First-principles data

* gaseous SbOCl3, name: trichlorooxoantimony: PBE0-D3(BJ)//ωB97X-D3(BJ) (remark: not checked against measurements) vertical ionization energy 10.73 eV, adiabatic ionization energy 10.10 eV, vertical electron affinity 1.95 eV, adiabatic electron affinity 3.12 eV, anion vertical detachment energy 4.24 eV
* gaseous WHF4, name: tetrafluorohydridotungsten: CCSD(T)//ωB97X-D3(BJ) (remark: not checked against measurements) vertical ionization energy 9.52 eV, adiabatic ionization energy 8.98 eV, vertical electron affinity 1.61 eV, adiabatic electron affinity 2.40 eV, anion vertical detachment energy 2.92 eV
* gaseous Ru(chd)(CO)3, name: tricarbonyl(1,3-cyclohexadiene)ruthenium: ωB97M-V//ωB97X-D3(BJ) (remark: not checked against measurements) vertical ionization energy 8.09 eV, adiabatic ionization energy 7.36 eV, adiabatic electron affinity (the anion is rearranged) 0.29 eV, anion vertical detachment energy (the anion is rearranged) 2.11 eV
* gaseous GaCl2(dmp), name: dichloro(3-dimethylaminopropyl)gallium: PBE0-D3(BJ)//ωB97X-D3(BJ) (remark: not checked against measurements) vertical ionization energy 9.21 eV, adiabatic ionization energy 8.38 eV, adiabatic electron affinity (the anion is rearranged) 0.16 eV, anion vertical detachment energy (the anion is rearranged) 2.32 eV
* gaseous GaF3(NHMe2), name: (dimethylamine)trifluorogallium: B2GP-PLYP-D3(BJ)//ωB97X-D3(BJ) (remark: not checked against measurements) vertical ionization energy 12.08 eV, adiabatic ionization energy (the cation is in loosely held pieces) 9.60 eV, adiabatic electron affinity (the anion is in loosely held pieces) 0.28 eV, anion vertical detachment energy (the anion is in loosely held pieces) 3.57 eV
* gaseous Ge(NH2), name: amidogermanium: PBE0-D3(BJ)//ωB97X-D3(BJ) (remark: not checked against measurements) vertical ionization energy 6.94 eV, adiabatic ionization energy 6.89 eV, adiabatic electron affinity 0.28 eV, anion vertical detachment energy 0.57 eV
* gaseous GeH3(SMe), name: (methanethiolato)germane: r2SCAN-D4//ωB97X-D3(BJ) (remark: not checked against measurements) vertical ionization energy 8.80 eV, adiabatic ionization energy 8.57 eV
* gaseous MoCl6, name: molybdenum hexachloride: B2GP-PLYP-D3(BJ)//ωB97X-D3(BJ) (remark: not checked against measurements; spin-contaminated) vertical ionization energy 11.04 eV
* gaseous Zn(tBu)2, name: bis(tert-butyl)zinc: r2SCAN-D4//ωB97X-D3(BJ) (remark: this method's mean absolute error is over its lab check's limit) vertical ionization energy 7.42 eV
* gaseous MoF5, name: molybdenum pentafluoride: CCSD(T)//ωB97X-D3(BJ) (remark: not checked against measurements; a large triples correction) vertical ionization energy 10.38 eV, anion vertical detachment energy 3.92 eV
* gaseous CH2FCl, name: chlorofluoromethane: ωB97M-V//ωB97X-D3(BJ) vertical ionization energy 11.71 eV, adiabatic ionization energy 11.49 eV
* gaseous SnH(NH2)2, name: diamidohydridotin: ωB97M-V//ωB97X-D3(BJ) (remark: not checked against measurements) vertical ionization energy 7.56 eV, adiabatic ionization energy 6.61 eV, vertical electron affinity 1.12 eV, adiabatic electron affinity 1.87 eV, anion vertical detachment energy 2.60 eV
* gaseous ReOBr, name: bromooxorhenium: PBE0-D3(BJ)//ωB97X-D3(BJ) (remark: not checked against measurements) vertical ionization energy 8.75 eV, adiabatic ionization energy 8.71 eV, vertical electron affinity 1.74 eV, adiabatic electron affinity 2.01 eV, anion vertical detachment energy 2.20 eV
* gaseous SiCl2(OH2), name: aquadichlorosilicon: CCSD(T)//ωB97X-D3(BJ) (remark: not checked against measurements) vertical ionization energy 9.25 eV, adiabatic ionization energy 8.18 eV, adiabatic electron affinity (the anion is in loosely held pieces) 1.17 eV, anion vertical detachment energy (the anion is in loosely held pieces) 1.84 eV
* gaseous WF6, name: tungsten hexafluoride: PBE0-D3(BJ)//ωB97X-D3(BJ) (remark: not checked against measurements) vertical ionization energy 15.04 eV, adiabatic ionization energy 13.70 eV, vertical electron affinity 2.49 eV, adiabatic electron affinity 2.97 eV, anion vertical detachment energy 3.56 eV
* gaseous CFCl, name: chlorofluoromethylene: CCSD(T)//ωB97X-D3(BJ) vertical ionization energy 10.97 eV, adiabatic ionization energy 10.16 eV, adiabatic electron affinity 1.00 eV
* gaseous TeEt2, name: diethyltellurium: ωB97M-V//ωB97X-D3(BJ) (remark: not checked against measurements) vertical ionization energy 7.64 eV, adiabatic ionization energy 7.60 eV
* gaseous NO, name: nitric oxide: B2GP-PLYP-D3(BJ)//ωB97X-D3(BJ) (remark: not checked against measurements) vertical ionization energy 9.69 eV, adiabatic ionization energy 9.34 eV, anion vertical detachment energy 0.57 eV
* gaseous GaCl3(NMe3), name: trichloro(trimethylamine)gallium: B2GP-PLYP-D3(BJ)//ωB97X-D3(BJ) (remark: not checked against measurements) vertical ionization energy 10.63 eV, adiabatic ionization energy (the cation is in loosely held pieces) 9.16 eV, adiabatic electron affinity 0.38 eV, anion vertical detachment energy 2.02 eV
* gaseous Al(iBu), name: isobutylaluminium: r2SCAN-D4//ωB97X-D3(BJ) (remark: this method's mean absolute error is over its lab check's limit) vertical ionization energy 7.12 eV
* gaseous ZrCl3I, name: trichloroiodozirconium: CCSD(T)//ωB97X-D3(BJ) vertical ionization energy 10.22 eV
* gaseous Mo(NMe2)4, name: tetrakis(dimethylamido)molybdenum: B2GP-PLYP-D3(BJ)//ωB97X-D3(BJ) (remark: not checked against measurements) vertical ionization energy 5.00 eV, adiabatic ionization energy 4.99 eV
* gaseous GaO2, name: gallium dioxide: CCSD(T)//ωB97X-D3(BJ) (remark: not checked against measurements) vertical ionization energy 10.78 eV, vertical electron affinity 3.96 eV, anion vertical detachment energy 4.08 eV
* gaseous GaCl3(OH2), name: aquatrichlorogallium: ωB97M-V//ωB97X-D3(BJ) (remark: not checked against measurements) vertical ionization energy 11.37 eV, adiabatic ionization energy 10.45 eV, vertical electron affinity 0.08 eV, adiabatic electron affinity (the anion is in loosely held pieces) 1.51 eV, anion vertical detachment energy (the anion is in loosely held pieces) 3.62 eV
* gaseous LuO, name: lutetium monoxide: CCSD(T)//ωB97X-D3(BJ) (remark: not checked against measurements) vertical ionization energy 6.70 eV, adiabatic ionization energy 6.72 eV, vertical electron affinity 1.54 eV, adiabatic electron affinity 1.63 eV, anion vertical detachment energy 1.62 eV
* gaseous Hf(OH)4, name: tetrahydroxohafnium: ωB97M-V//ωB97X-D3(BJ) (remark: not checked against measurements) vertical ionization energy 11.08 eV, adiabatic ionization energy 10.46 eV
* gaseous Ga(acac), name: (acetylacetonato)gallium: r2SCAN-D4//ωB97X-D3(BJ) (remark: not checked against measurements) vertical ionization energy 8.38 eV, adiabatic ionization energy 7.77 eV, adiabatic electron affinity 0.38 eV, anion vertical detachment energy 0.65 eV
* gaseous OH, name: hydroxyl radical: r2SCAN-D4//ωB97X-D3(BJ) (remark: not checked against measurements) vertical ionization energy 13.11 eV, adiabatic ionization energy 12.99 eV, vertical electron affinity 1.61 eV, anion vertical detachment energy 1.62 eV
* gaseous IrCl(PF3)2, name: chlorobis(trifluorophosphine)iridium: ωB97M-V//ωB97X-D3(BJ) (remark: not checked against measurements) vertical ionization energy 9.29 eV, adiabatic ionization energy 8.88 eV, vertical electron affinity 1.69 eV, adiabatic electron affinity 2.41 eV, anion vertical detachment energy 3.04 eV
* gaseous GaMe(NH3), name: ammine(methyl)gallium: B2GP-PLYP-D3(BJ)//ωB97X-D3(BJ) (remark: not checked against measurements) vertical ionization energy 6.94 eV, adiabatic ionization energy 6.60 eV
* gaseous SiH3(NH2), name: aminosilane: r2SCAN-D4//ωB97X-D3(BJ) (remark: not checked against measurements) vertical ionization energy 9.67 eV, adiabatic ionization energy 9.26 eV
* gaseous SiF4(NMe3), name: tetrafluoro(trimethylamine)silicon: B2GP-PLYP-D3(BJ)//ωB97X-D3(BJ) (remark: not checked against measurements) vertical ionization energy 11.25 eV, adiabatic ionization energy (the cation is in loosely held pieces) 8.04 eV